formula & space group & case & theory & theoretical energy gap [eV] \\
\hline
HgZn4SSe4 & R3m & - & HSE12s & 1.3 \\
rhombohedral As$_2$In$_4$NP & R3m, No. 160 & under uniaxial strain of +2% in the [1-100] direction, other dimensions fixed & r2SCAN & 0.0 \\
tetragonal Mg$_3$O$_4$Zn & P4/mmm, No. 123 & uniaxially strained by -1.5% along [100] & HSE06 & 4.5 \\
Rb2SrSnS4 & I-42m & - & GW (G0W0 from LDA) & 3.8 \\